DFT results

With DFT (PBEsol), we obtain for TiNi2Si2 (space group I4/mmm, tetragonal) a volume of 13 Å³ per atom.
With HSE06+D3, we obtain for TiP2O6F2 (space group P-3m1) (+0.75% biaxial strain in the (0001) plane) a volume of 13 Å³ per atom.
With Stillinger-Weber (force field), we obtain for Cd2HgZnSe4 (space group P3m1, trigonal) a volume of 26 Å³ per atom.
With DFT (r2SCAN), we obtain for Sn2PbSiO8 (space group Cmmm, orthorhombic) a volume of 11 Å³ per atom.